Calculations on RuH(PF<sub>2</sub>)<sub>2</sub>(PF<sub>3</sub>)* dissociation to Ru(PF<sub>2</sub>)<sub>2</sub>(PF<sub>3</sub>)* + H* at the (0001) surface of ruthenium with harmonic transition-state theory on optB88-vdW//rev-vdW-DF2 (remark: the same calculation in rev-vdW-DF2 missed its lab check on barriers) yield a log10 of the forward rate constant in s⁻¹ at 200 °C of 11.1, a log10 of the forward rate constant in s⁻¹ at 300 °C of 11.4 and a log10 of the forward rate constant in s⁻¹ at 400 °C of 11.7.

Calculations on CH<sub>3</sub>CHCH<sub>2</sub>* dissociation to CH<sub>2</sub>CHCH<sub>2</sub>* + H* at the (211) surface of iridium with harmonic transition-state theory on optB88-vdW//rev-vdW-DF2 (remark: the same calculation in rev-vdW-DF2 missed its lab check on barriers) yield a log10 of the forward rate constant in s⁻¹ at 200 °C of 10.8, a log10 of the forward rate constant in s⁻¹ at 300 °C of 11.1, a log10 of the forward rate constant in s⁻¹ at 400 °C of 11.4, a log10 of the reverse reaction rate per site in s⁻¹ at unit coverages and 300 °C of 4.2 and a log₁₀ of the surface reaction probability per collision from the gas phase at 300 °C of 0.0.

Calculations on the reaction Rh(C2H4)2(acac)* + O* → Rh(C2H4)2* + CH3C(O)2CHC(CH3)O* on Rh(111) (acac: acetylacetonate) with harmonic transition-state theory on r2SCAN+rVV10//rev-vdW-DF2 (remark: the same calculation in rev-vdW-DF2 missed its lab check on barriers; only an estimate, as no saddle converged; the slab's lower magnetic state isn't used) yield a log10 of the forward rate coefficient in s⁻¹ per surface site at 200 °C, for unit coverages of the reactants of -4.3, a log10 of the forward rate coefficient in s⁻¹ per surface site at 300 °C, for unit coverages of the reactants of -1.1, a log10 of the forward rate coefficient in s⁻¹ per surface site at 400 °C, for unit coverages of the reactants of 1.2 and a log10 of the reverse reaction rate per site in s⁻¹ at unit coverages and 300 °C of 5.6.

Calculations on the reaction MoO(C6H6)* → MoO* + C6H6* on Mo(111) with harmonic transition-state theory on rev-vdW-DF2 (remark: this method missed its lab check on barriers; no saddle, as the path falls straight to the products) yield a log10 of the forward rate constant in s⁻¹ at 200 °C of 6.3, a log10 of the forward rate constant in s⁻¹ at 300 °C of 7.5, a log10 of the forward rate constant in s⁻¹ at 400 °C of 8.4 and a log10 of the reverse reaction rate per site in s⁻¹ at unit coverages and 300 °C of 9.2.

Calculations on CH<sub>3</sub>C(CH<sub>3</sub>)NC(CH<sub>3</sub>)NC(CH<sub>2</sub>)CH<sub>2</sub>* dissociation to CH<sub>3</sub>C(CH<sub>2</sub>)NC(CH<sub>3</sub>)NC(CH<sub>2</sub>)CH<sub>2</sub>* + H* at the (111) surface of copper with harmonic transition-state theory on rev-vdW-DF2 (remark: this method missed its lab check on barriers) yield a log10 of the forward rate constant in s⁻¹ at 200 °C of 6.8, a log10 of the forward rate constant in s⁻¹ at 300 °C of 7.7, a log10 of the forward rate constant in s⁻¹ at 400 °C of 8.3 and a log10 of the reverse reaction rate per site in s⁻¹ at unit coverages and 300 °C of 8.5.